formula	symmetry	case	functional	result
disilicon dinitride oxide (Si₂N₂O)	#36	+2.4% shear strain between [100] and [010]	PBEsol0	computed direct gap E_g,dir 7.236 eV
triclinic magnesium pyrovanadate	-	-1.5% biaxial strain in the (001) plane	M06-SX	computed direct gap E_g,dir 5.370 eV
Mg₃MoN₄	#31	-0.75% biaxial strain in the (010) plane	MS-B86bl	computed direct gap E_g,dir 3.468 eV
CaIn₂CdCl₆	#146	-	HSE06	computed direct gap E_g,dir 4.492 eV; m_h* (harmonic average over directions) 2.586 m₀
Ca₂TiO₄	#91	-	LDA+U	computed direct gap E_g,dir 3.560 eV
CuSiSbS	#160	-	HSE06	computed direct gap E_g,dir 1.742 eV
NiPdSn2S6	Cm	on the lattice of PdPtSn2S6	optB88-vdW	computed direct gap E_g,dir 0.859 eV
C₂₂H₂₄S₄	#2	-	DD-r²SCANH	computed direct gap E_g,dir 3.876 eV
CsHgTlCl₆	#149	+3% uniaxial strain along [11-20], other dimensions held	HSEsol	computed direct gap E_g,dir 3.202 eV
Ge₂SnSiO₈	#47	+2% uniaxial strain along [001], other dimensions held	GW (G₀W₀@PBEsol)	computed direct gap E_g,dir 3.501 eV
CH₂ClI	#33	-	rVV10	computed direct gap E_g,dir 3.122 eV
La₄NiO₈	#65	+1% uniaxial strain along [001]	HSEsol	computed direct gap E_g,dir 2.063 eV
In₃GaAl₂As₆	#8	+1.2% biaxial strain in the (001) plane	r²SCANh	computed direct gap E_g,dir 1.191 eV; median photon energy hν for optical transitions 4.559 eV
HfPtS₃Te	#156	on the lattice of HfSnS3Te	LDA	computed direct gap E_g,dir 0.915 eV
C₅H₆N₂S₅	#2	-	evGW@r²SCAN	computed direct gap E_g,dir 3.538 eV
TiRuAl₂	#216	+2.25% biaxial strain in the (111) plane	ωB97X	computed direct gap E_g,dir 4.389 eV